When an Al atom (bonded to 3 As at 2.43 to 2.46 Å and 1 Ga at 2.56 Å; bonded to the added Ga; 3.6 Å into the Al0.25Ga0.75As from the interface) at Ga on As's site (charge 0; spin moment 2 μB; 4.9 Å into the Al0.25Ga0.75As from the interface) in a stack of fully strained Al0.25Ga0.75As on (001) GaAs is calculated with HSE06 (remark: one small model of the interface; the alloy is an ordered stand-in), the ground-state IAO charge of Al is 0.28 e.